Simulation summary

Cd$_{2}$AlBiO$_{6}$ in R3, #146 by MACE-MPA-0 (machine-learned potential) => elastic stiffness c44 24.55 GPa, Poisson's ratio (Voigt–Reuss–Hill average) 0.353, longitudinal wave speed c$_{L}$ in a polycrystal 5.034 km s⁻¹, isotropic aggregate V$_{S}$ 2.401 km s⁻¹, Debye temperature from elastic constants 342.9 K
RbCd$_{4}$P$_{2}$As in R-3m, #166 by BEEF-vdW => elastic stiffness c44 16.66 GPa, Poisson's ratio (Voigt–Reuss–Hill average) 0.266, longitudinal wave speed c$_{L}$ in a polycrystal 3.481 km s⁻¹, isotropic aggregate V$_{S}$ 1.964 km s⁻¹, Debye temperature from elastic constants 215.9 K